Computed values

r²SCAN run on CdIn2O6Si (space group R3) (remark: doubtful) finished: hole mass (harmonic mean over directions) = 1.577 m_e
r²SCAN run on rubidium potassium beryllium arsenide Rb2K2BeAs2 (space group R-3m) finished: hole mass (harmonic mean over directions) = 1.857 m_e, highest zone-centre vibration of the computed cell = 789.9 cm⁻¹
r²SCAN+SOC run on Ca2CdZnTe2Se2 (space group Pmm2) (remark: doubtful) finished: hole mass (harmonic mean over directions) = 1.241 m_e
GGA-PBEsol run on sodium scandium bismuth oxide NaSc2BiO6 (space group R3) (remark: doubtful) finished: hole mass (harmonic mean over directions) = 4.604 m_e
GGA-PBEsol run on cadmium tin bromide CdSnBr6 (space group R-3) finished: hole mass (harmonic mean over directions) = 0.643 m_e, shear modulus (Hill average) = 11.93 GPa, Young's modulus (Hill average) = 30.44 GPa, elastic constant C11 = 33.54 GPa, elastic constant C12 = 11.35 GPa
HSE run on Hg4S5Se3Zn4 (space group P1) finished: hole mass (harmonic mean over directions) = 0.297 m_e, energy of mixing from HgZnS2 and HgZnSe2 in the Pna21 structure = 2.163 meV/atom
r²SCAN run on cesium potassium sodium arsenide CsKNaAs (space group P-3m1) (remark: doubtful) finished: hole mass (harmonic mean over directions) = 1.100 m_e
GGA-PBEsol run on Li-Nb-Os-Pb compound LiNbOsPb (space group F-43m) finished: hole mass (harmonic mean over directions) = 0.481 m_e, shear modulus (Hill average) = 58.32 GPa, Young's modulus (Hill average) = 156.7 GPa, elastic constant C11 = 221.7 GPa, elastic constant C12 = 139.9 GPa